DFT results

[r2SCAN+rVV10+SOC] BaBi₂O₆ (No. 70), Mo_Bi, 1 of 8 replaced (remark: doubtful: it includes the strain energy of another functional's geometry): energy of substitution = -4.86 eV
[BEEF-vdW] Ge₂Si (No. 20), Bi_Ge (site 2 of 3), 1 of 32 replaced (remark: doubtful: it includes the strain energy of another functional's geometry): energy of substitution = 1.22 eV
[HSE] Y₃InN₂ (No. 194), Gd_Y (6-fold site), 1 of 18 replaced: energy of substitution = 0.40 eV
[mBEEF] Nb₃Co (No. 223), Ir_Co, 1 of 8 replaced (remark: doubtful: it includes the strain energy of another functional's geometry): energy of substitution = -1.75 eV